Simulation summary

Si(CH$_3$)(OSiH$_3$)$_3$(aq) + H$_2$SO$_4$(aq) → Si(CH$_3$)(OSiH$_3$)$_2$(OS(O)$_2$(OH))(aq) + SiH$_3$(OH)(aq), undissociated molecules at 1 mol/L in pure water, no explicit solvent by PBE0-D3(BJ)/SMD//B3LYP-D4 (remark: checked against only a few measurements) → Gibbs free energy change for the reaction at 25 °C 16.8 kJ/mol
NiAl (space group #221), substitutional W on the Al sublattice at an anti-phase boundary on (112), with a shift of 1/2[11-1] by r²SCAN → Bader charge of W at the site nearest the fault plane -0.52 e, shortest interatomic distance from W at the site adjacent to the fault plane (closest site) 2.452 Å, Bader charge of W far from the fault 0.40 e, d$_{NN}$(W) far from the fault 2.481 Å, relaxation volume Ω$_{rel}$ in the bulk-like region distant from the fault 5.0 Å^3
SiC (space group #186), interstitial hydrogen at the (0001) quadruple Shockley stacking fault, (4,4) in Zhdanov notation,, 4H polytype, Zhdanov numbers counted towards the Si face, charge +1, relative to its lowest site in the bulk on the polar fault's lower-energy side by r²SCAN (VASP) (remark: not checked against measurements; a relaxation didn't converge; uncertain by about 0.01 eV from the potential step across the fault) → relative defect energy ΔE at a site neighbouring 1 C, 0.6 Å from the fault mid-plane on the anion-face side 0.322 eV, site energy at 0.8 Å from the fault center toward the cation face, next to 1 C 0.134 eV, site energy at 2.1 Å from the fault center toward the cation face, next to 1 C 0.159 eV, relative defect energy ΔE at a site neighbouring 1 C, 2.2 Å from the fault mid-plane on the anion-face side 0.137 eV, site energy at 2.8 Å from the fault center toward the cation face, next to 1 C 0.127 eV, relative defect energy ΔE at a site neighbouring 1 C, 4.7 Å from the fault mid-plane on the anion-face side 0.074 eV
gas-phase TS for protolytic formation of SiHCl$_2$OCH(CH$_3$)$_2$ from SiH$_2$Cl$_2$ and CH$_3$CH(CH$_3$)OH with release of H$_2$, singlet path by ωB97X-D3(BJ) → forming H-H bond distance 1.14 Å, Mayer bond order (MBO) of the H–H bond being formed 0.35
clean Cu(111), reaction [C6H6N]* + HfCp(NMe2)3 → NMe2* + [C6H6N]Hf(C5H5)(NMe2)2 (HfCp(NMe2)3 = (cyclopentadienyl)tris(dimethylamido)hafnium) at a full inhibitor layer of aniline (bound by aniline → C6H6N* + ½ H2; 5.4 per nm²), less one molecule per cell,, 1.48 nm² cell by rev-vdW-DF2//r²SCAN+rVV10 (remark: not checked against measurements; a higher saddle may lie on the way; a surface atom is drawn up, over an unknown barrier; an inhibitor lifts off the surface, over an unknown barrier; from a constrained structure, not a true saddle; the true top may be higher) → transition-state energy relative to the separated reactants 2.26 eV, reaction barrier from the adsorbed state 2.81 eV
reaction Al(CH3CH(CH2)CH3)2(CH3)* → Al(CH3CH(CH2)CH3)2* + CH3* on Al-terminated γ-TiAl(110) by RPBE//rev-vdW-DF2 (remark: the reactant is unbound in this method, so this means little) → activation energy (E$_a$) relative to the adsorbed reactant state 0.01 eV
short-circuited Pt(110)/wurtzite Al$_{0.67}$Sc$_{0.33}$N(0001)/Pt(110) capacitor, 8 cation planes thick, ordered alloy with zigzag chains of the rarer cation, fcc Pt strained to fit the film, abrupt single-domain model by TASK on r²SCAN+rVV10 geometries (remark: the same calculation in HSE06 missed its lab check; the electrode is strained by up to 6.5%) → electron injection barrier at the electrode from which the polarization points away 2.47 eV, Φ$_n$ (P pointing toward the interface) 2.29 eV, p-type Schottky barrier with polarisation pointing away from the interface 1.37 eV, φ$_{Bp}$ at the interface where P points from the film into the electrode 1.56 eV
O vacancy with 2 added H atoms near the amorphous HfO$_2$/amorphous InGaZnO$_4$ interface, 6.3 Å into the amorphous InGaZnO4 from interface 1 by HSE06 (remark: one site in one model; a metastable level; the passivant doesn't stay bonded at the defect; includes a wider rearrangement of the stack; this method missed its lab check) → E$_t$ − E$_v$ (+3/+2), a-InGaZnO$_4$ 1.28 eV
bare NiSi(010), in the setting Pnma, whose b is the shortest axis, reaction aniline → C6H6N* + H* (by C-H scission), 1.13 nm² cell by r²SCAN+rVV10 (remark: the slab has a lower form) → atoms-in-molecules (AIM) charge of the reacting C atom at the transition state -0.58 e, atoms-in-molecules (AIM) charge of the reacting H atom at the transition state -0.01 e
cyclo[C(CH$_2$CH$_3$)(SiI)CHCHCHCH] adsorbate on the Si-terminated (111) surface of NiSi$_2$ by rev-vdW-DF2 → net atoms-in-molecules (AIM) charge of the adsorbate -0.99 e, ΔΦ upon adsorption (1 adsorbate per 1.15 nm²) -0.35 eV, highest harmonic vibrational frequency of the adsorbate 3097 cm-1
unsupported w-AlN(0001) film (P6_3mc, 4 cation layers), 2×2 cell, with 1 × (N³⁻ added on the positive face and N³⁻ taken off on the negative face) per 33 Å² cell by PBEsol on r²SCAN+rVV10 geometries (remark: not checked against measurements; unsure, as the film's gap is nearly or fully closed in r2SCAN+rVV10) → surface energy σ (mean of both faces) 3.21 J/m2, E − E$_{bulk}$(wurtzite, P63mc) 833.7 meV per cation, electron potential energy in vacuum outside the positive polar surface minus that outside the negative one -0.07 eV
Mo$_3$Si (space group #223), substrate-free layer, 0.46 nm thick, parallel to the (111) plane, 7 atomic layers, both faces Si-terminated by r²SCAN (remark: not checked against measurements) → energy per atom relative to the bulk crystal at 0 K (excess atoms referenced to diamond-structure Si) 1.087 eV per atom, surface energy per nominal area at 0 K (excess atoms referenced to diamond-cubic Si) 2.73 J/m2
CoSi (space group #198), phosphorus at the cobalt position (P$_\text{Co}$) by PBEsol (remark: not checked against measurements; may not be converged with the cell's size) → relative formation energy of P (most stable site = 0) under extreme Co-rich conditions, at which a native defect forms at no energy cost 5.93 eV, relative formation energy of P (most stable site = 0) under extreme Si-rich conditions, at which a native defect forms at no energy cost 1.86 eV, E$_f$ − E$_f$,min for P sites at mid-range chemical potentials 3.90 eV
zincblende Ge$_{0.5}$Si$_{0.5}$ (space group #216), lithium interstitial (Li$_\text{i}$), ordered model, charge +1, no free-carrier scattering by HSE06 (partly with r²SCAN force constants) + T-matrix and Boltzmann transport (remark: the same calculation in r2SCAN missed its lab check on dopants that give free carriers; the real, disordered material conducts heat much less well) → critical defect concentration for a 10% drop in κ$_L$ at 300 K 5.2e+19 per cm³
the reaction MoF4* → MoF3* + F* on Si-terminated Mo5Si3(110) by optB88-vdW//rev-vdW-DF2 (remark: this method puts whole depositions too far uphill) → reaction energy with each species adsorbed separately -0.73 eV
sphalerite-type Al$_{0.75}$Sc$_{0.25}$N with Hf occupying 6.25% of the cation sublattice and compensating vacancies occupying 2.08% of it, stress-free, one quasi-random Al32Sc12Hf3N48 cell by PBEsol (remark: not checked against measurements) → energy above the wurtzite phase 128.1 meV per formula unit
Sr and Ge co-doped wurtzite AlN (12.5% and 12.5% of cation sites, respectively), stress-free, one quasi-random Al36Sr6Ge6N48 cell by r²SCAN+rVV10 → mean Born effective charge of N, ⊥ c -2.62 e, Z*$_{33}$(N), mean, with axis 3 along c -2.70 e
β-Ga$_2$O$_3$ (space group #12), gold at the gallium position (Au$_\text{Ga}$), octahedral Ga site, charge +2, no free-carrier scattering, 1e20 defects/cm³ by r²SCAN + T-matrix and Boltzmann transport (remark: this method missed its lab check on dopants that give free carriers) → mean phonon-defect scattering rate τ⁻¹ at 1.5 THz from the mass perturbation V$_M$ alone 2.2 ns⁻¹, mean phonon-defect scattering rate τ⁻¹ at 2 THz from the mass perturbation V$_M$ alone 13 ns⁻¹, mean phonon-defect scattering rate τ⁻¹ at 3 THz from the mass perturbation V$_M$ alone 95 ns⁻¹, mean phonon-defect scattering rate τ⁻¹ at 4 THz from the mass perturbation V$_M$ alone 53 ns⁻¹, mean phonon-defect scattering rate τ⁻¹ at 6 THz from the mass perturbation V$_M$ alone 28 ns⁻¹
one oxygen atom introduced into the amorphous Ta$_2$N structure, in one cell, at the highest saddle of the easiest endless path, with nearby atoms Ta 1.92, Ta 1.97, Ta 2.03 Å away by r²SCAN (remark: a learned potential made the glass) → Bader effective charge of O -1.27 e, O partial volume (approx.) 11.5 Å^3, largest displacement magnitude among host atoms (on Ta) 0.47 Å
single Pt adatom on a free-standing pristine 1H-TaS$_2$ monolayer, where it lands by rev-vdW-DF2 (remark: the same calculation in r2SCAN+rVV10 missed its lab check) → out-of-plane distance from the centre plane of the sheet 2.74 Å
coherent epitaxial Co film on Al(100) by r²SCAN+rVV10 (remark: this method missed its lab check on wetting) → E$_b$ per atom at 1 ML vs. free atoms (positive = bound) 4.42 eV, energy per atom to bury the first monolayer beneath the top substrate layer -1.39 eV
pristine p(2×2)-reconstructed Ge(100) with buckled dimers, O atom (bonded to C, and to Ge of the surface; accepting an H bond from O) of intact adsorbed acetylacetone (enol), coverage 0.78 per nm² by PBEsol ΔSCF on r²SCAN+rVV10 geometries (remark: not checked against measurements) → O 1s binding energy shift relative to O bonded to C in gas-phase acetylacetone -1.24 eV
low-density a-InGaZnO$_4$ (ρ = 4.75 g/cm³), O atom (bonded to 1 In and 2 Ga; 3.21 Å from the defect) at interstitial H (charge +1; as a hydroxyl; nearest metals In at 2.5 Å, In at 2.6 Å, In at 2.7 Å, Zn at 2.9 Å and Ga at 3.2 Å) by HSE06 on r²SCAN geometries (remark: such values missed their lab check; a learned potential made the glass) → ¹⁷O NMR quadrupolar coupling parameter C_Q 5.42 MHz
HCO(a) → CH(a) + O(a) on the Ni(111) facet by RPBE//rev-vdW-DF2 (remark: not checked against measurements) → reaction energy with each species adsorbed separately -0.38 eV
initially clean m-HfO$_2$($\bar{1}$11) after O → 2 Br exchange at 1.5 O sites per nm², reaction O(surface) + Br2(g) → 2 Br(surface) + 1/2 O2(g), 1.31 nm² cell by r²SCAN+rVV10 (remark: not checked against measurements) → coverage-averaged reaction energy, 0 → this coverage -0.94 eV
beta-Si$_3$N$_4$, chromium at the silicon position (Cr$_\text{Si}$), charge +1, spin 1/2, about Cs symmetry, nucleus: Cr with 4 N at 1.77 to 1.79 Å, part of the defect and with the most spin by r²SCAN on HSE06 geometries (remark: not checked against measurements) → eQV_zz/h at the ⁵³Cr nucleus 17.2 MHz
wurtzite GaN with substitutional Zn on 18.8% of cations, charge-compensated by N vacancies on 6.25% of the N sublattice, stress-free, one quasi-random Ga39Zn9N45 cell, single domain by HSE06 (remark: the same calculation in r2SCAN+rVV10 missed its lab check) → d33 3.7 pm/V, d31 -1.9 pm/V, d15 -3.5 pm/V, d33,f piezo coefficient of a clamped thin film (c-axis direction) 2.63 pm/V
an adlayer of atomic H on Al-terminated θ-CuAl2(001), 1.46 nm² cell by rev-vdW-DF2 (remark: not checked against measurements) → E$_f$ per adsorbate at 21.9 nm⁻² (average, referenced to H$_2$(g)) -0.06 eV
gaseous Ru(acac)(cod), name: (acetylacetonato)(1,5-cyclooctadiene)ruthenium by ωB97M-V//ωB97X-D3(BJ) → proportion of Ru 4d character in the extra electron's orbital in the optimised anion structure 86 %, proportion of Ru 5s character in the extra electron's orbital in the optimised anion structure 7 %, root-mean-square radius of the excess electron's orbital at the optimized anion geometry 1.3 Å
MoSi$_2$/TiN/MoSi$_2$ heterostructure with C11b (110) leads and a rocksalt (111) spacer that is N-terminated and 3 atomic planes thick, listed from the bottom up, matched at 3:7:3 surface cells, strained by up to 0.8%, each crystal's close-packed rows turned from the last one's by 19° then 19° by RPBE (remark: the same calculation in r2SCAN missed its lab check; an idealized interface) → W$_{ad}$ between TiN and the overlying MoSi$_2$ 2.23 J/m2
gas-phase reaction YCl$_3$(C$_2$H$_4$)⁻ → YCl$_2$(C$_2$H$_4$)⁻ + Cl by ωB97M-V//ωB97X-D3(BJ) (remark: not checked against measurements) → D(0 K) 4.85 eV
gas-phase reaction SbH2(NCO) → SbH + HNCO by PBE0-D3(BJ) (remark: not checked against measurements) → reaction enthalpy at 298 K 106.4 kJ/mol, molar reaction entropy Δ_rS_m at 298 K and 1 bar 131 J/(mol K)